Compound, Symmetry, Theory, Result
NiMnSe2, P-3m1, DFT (r2SCAN), ρ_calc 6.33 g/cm^3; energy of cohesion 3.87 eV atom⁻¹
orthorhombic Ba₂Ag₂BeS₄, No. 70, r2SCAN+rVV10, ρ_calc 5.06 g/cm^3; decomposition energy ΔE_d (compound minus competing phases) 70 meV/atom; energy of cohesion 4.34 eV atom⁻¹